formula; symmetry; theory; result
Pb2PdBr6; P2_1/c; r2SCAN+rVV10; Br 4p-band center vs. VBM (occupied states) -2.30 eV
Rb2Pb2Se2S; C2/m; r2SCAN+rVV10; "Se 4p-band center vs. VBM (occupied states) -1.96 eV; per-atom electron population of the occupied S(3p) states 5.0; S 3p-band center vs. VBM (occupied states) -1.46 eV"
Ba2LaCu5S6; C2/m; r2SCAN; "Cu 3d-band center vs. VBM (occupied states) -2.07 eV; per-atom electron population of the occupied S(3p) states 5.1; S 3p-band center vs. VBM (occupied states) -3.40 eV"
TlAgMnCl5; P-1; r2SCAN+U+rVV10; "Mn 3d-band center vs. VBM (occupied states) -3.24 eV; per-atom electron population of the occupied Cl(3p) states 5.5; Cl 3p-band center vs. VBM (occupied states) -2.57 eV"
BiCuGe2S6; C2/c; r2SCAN; "Ge 4s-band center vs. VBM (occupied states) -10.72 eV; per-atom electron population of the occupied Ge(4p) states 2.1; per-atom electron population of the occupied S(3p) states 4.6; S 3p-band center vs. VBM (occupied states) -3.20 eV"
CuGaI2Br2; P1; r2SCAN+rVV10; "I 5p-band center vs. VBM (occupied states) -2.55 eV; per-atom electron population of the occupied Br(4p) states 5.3; Br 4p-band center vs. VBM (occupied states) -3.23 eV"
FrLaTe4; P4/nbm; r2SCAN+rVV10; Te 5p-band center vs. VBM (occupied states) -2.51 eV
As2TeSeI2; Pm; r2SCAN+rVV10; "Te 5p-band center vs. VBM (occupied states) -2.39 eV; per-atom electron population of the occupied Se(4p) states 4.2; Se 4p-band center vs. VBM (occupied states) -2.75 eV; per-atom electron population of the occupied I(5p) states 5.2; I 5p-band center vs. VBM (occupied states) -2.02 eV"
KY3Ag2Se6; C2/m; r2SCAN+rVV10; Se 4p-band center vs. VBM (occupied states) -2.11 eV
Ca2Ag3USe6; C2/m; r2SCAN+rVV10; Se 4p-band center vs. VBM (occupied states) -2.37 eV
AuAsS4; P-1; r2SCAN+rVV10; S 3p-band center vs. VBM (occupied states) -2.74 eV
La3AgSnSe7; P6_3; r2SCAN+rVV10; "Sn 5s-band center vs. VBM (occupied states) -8.05 eV; per-atom electron population of the occupied Sn(5p) states 2.1; per-atom electron population of the occupied Se(4p) states 4.6; Se 4p-band center vs. VBM (occupied states) -2.13 eV"
NaTl2CuTe2; Ibam; r2SCAN+rVV10; "Te 5s-band center vs. VBM (occupied states) -10.84 eV; per-atom electron population of the occupied Te(5p) states 4.6; Te 5p-band center vs. VBM (occupied states) -2.20 eV"
LiLaSbH; P4/nmm; r2SCAN; "Sb 5p-band center vs. VBM (occupied states) -2.23 eV; per-atom electron population of the occupied H(1s) states 1.1; H 1s-band center vs. VBM (occupied states) -4.61 eV"
Sb2TeSe2; R3m; r2SCAN+rVV10; "Te 5p-band center vs. VBM (occupied states) -2.73 eV; per-atom electron population of the occupied Se(4p) states 4.5; Se 4p-band center vs. VBM (occupied states) -2.98 eV"
rubidium germanium bromide; R3m; r2SCAN+rVV10; Br 4p-band center vs. VBM (occupied states) -3.58 eV